## N_O point defect close to the interface of amorphous HfO₂ on amorphous InGaZn₄O₇, 0.2 Å deep in the a-InGaZn₄O₇ layer measured from interface 2, bonded to 2 Hf and 1 Zn
r2SCAN results
remark: one site in one model; a metastable level in HSE06; the glass itself may hold the carrier; the same calculation in HSE06 missed its lab check
transition level above valence band of amorphous InGaZn4O7 (+2/+1): 1.21 eV